KHg2CoO4 [I222]; r²SCAN+U shifted to the HSE06 gap; theoretical onset above band gap: 0.26 eV; onset of direct absorption at 10 per μm: 3.17 eV; direct absorption at 589 nm: 0.00 per μm; efficiency of an ideal solar cell 0.5 μm thick by direct absorption: 10.9 %
Ga$_{8}$Pd$_{2}$Ni$_{3}$ [#65]; r2SCAN; mean Bader basin volume (Ni): 13.1 Å³; mean Bader basin volume (Pd): 19.7 Å³; mean Bader basin volume (Ga): 14.5 Å³
Au$_{4}$Er [#87]; r2SCAN; reflectance (450 nm): 56 %; reflectance (550 nm): 59 %; reflectance (633 nm): 60 %; reflectance (650 nm): 61 %
SbP$_{2}$ [#12], Sb-121 Mossbauer data; r²SCAN+rVV10; isomer shift against InSb (Sb): -2.78 mm/s; quadrupole coupling (Sb): 6.47 mm/s; field gradient Vzz (Sb): -14.8 ×10²¹ V/m²; field gradient's asymmetry (Sb): 0.34